At the PBEsol level, Sc diffusion in bulk Al (remark: the same calculation in r2SCAN missed its lab check) shows an E(substitutional Sc) − E(most stable Sc state there) of 0.00 eV and an E(Sc_Al + V_Al pair) − E(most stable Sc state there) of 0.69 eV.